Calculated properties

[SCAN] In2Ga6As3Sb5 (space group No. 42), neutral Sb_i defect, 32-atom supercell, referenced to the pure elements (remark: doubtful: it includes the strain energy of another functional's geometry): E_f = 3.14 eV
[SCAN] Rb2MnCl6 (space group Fm-3m): maximum site-projected spin moment = 2.940 μB
[MS-B86bl] Sr2Mg4Sn3Ge (space group No. 21), As_Sn defect (4-fold site), 1 of 9 replaced (remark: doubtful: it includes the strain energy of another functional's geometry): energy of substitution = -0.68 eV
[HSE12] Y2Fe3Al (space group R-3m): mean density of states in a window of roughly ±0.4 eV centred on EF = 0.471 states/eV per atom, spin polarisation near the Fermi level = -10.58 %, maximum site-projected spin moment = 3.167 μB
[BEEF-vdW] HfAs (space group No. 63), (001) surface plane, 17.5 Å thick film: mean density of states in a window of roughly ±0.2 eV centred on EF = 0.427 states/eV per atom
[HSE06] rock-salt InSe (space group Fm-3m): mean density of states in a window of roughly ±0.4 eV centred on EF = 0.406 states/eV per atom
[PBEsol] NiCuAl (space group No. 63): θD^el = 430.1 K
[PBEsol+DMFT] Co6SiGe2 (space group P-62m), As substituting for Ge, 1 in 6: largest persistent d-electron local moment in the paramagnet = 0.517 μB, maximum instantaneous local moment of a d shell = 1.474 μB
[PBEsol+U] FeSi-type RuSi (space group No. 198), Fe_Si defect, 1 of 16 replaced: total spin moment per cell = 4.015 μB, maximum site-projected spin moment = 3.511 μB
[optB88-vdW] Mg3Sc4Hf (space group No. 123), (110) surface plane, 6.8 Å thick film: WF = 3.40 eV
[r2SCAN-L] Ag7Al (space group No. 123), neutral Va_Ag defect (site 3 of 4), 32-atom supercell (remark: doubtful): mean density of states in a window of roughly ±0.4 eV centred on EF = 0.308 states/eV per atom
[r2SCAN] Au2SnBi2 (space group No. 2), Cd_Au defect (7-fold site), 1 of 12 replaced: mean density of states in a window of roughly ±0.4 eV centred on EF = 0.433 states/eV per atom